Computed values

[DFT (r2SCAN)] hexagonal La2O3 [P-3m1], Al on La's site next to F on O's site, charge +1, at a 6-fold site of O, Cs symmetry, atom: the defect's Al, with 4 O as neighbours: on-site force constant (stiffest axis, with all other atoms held) = 25.3 eV/Å², on-site force constant (middle axis, with all other atoms held) = 25.0 eV/Å², on-site force constant (softest axis, with all other atoms held) = 20.4 eV/Å²
[PBEsol on HSE06 geometries] β-silicon nitride, hafnium–phosphorus complex (Hf_{Si}–P_{Si}), charge state 0, total spin 1/2, approximate point group C1 (remark: this charge is never the stable one): net spin on all the Hf atoms = 0.34 electrons, net spin on all the N atoms = 0.32 electrons, net spin on all the P atoms = 0.03 electrons, net spin on all the Si atoms = 0.32 electrons
[rev-vdW-DF2] hydroxylated monoclinic HfO2(-111) slab carrying 2.3 bridging and 2.3 terminal OH groups per square nanometer, band of the Mo-Cl stretch of Cl bonded to Mo (mixed with the Hf-O stretch of O bonded to Hf and Mo; one mode per cell) at the reacting site before the step O-H* + O-MoO2Cl* → (O)2MoO2* + HCl (earlier: MoO2Cl2 binds at O-H and loses Cl as HCl), cell area 1.3 nm² (remark: other bonds also changed, which the equation doesn't show): mean length of the stretching bonds = 2.274 Å
[ωB97M-V//r2SCAN+rVV10] otherwise uncovered (110) surface of GaAs, reaction H* + H* → H2(g) (recombinative desorption) at two bonded surface atoms (Al-H and As-H), 1.35 nm² surface cell (remark: r2SCAN+rVV10 missed its lab check on barriers; a higher saddle may lie on the way): activation barrier = 1.51 eV, reverse barrier (from the adsorbed products) = 1.29 eV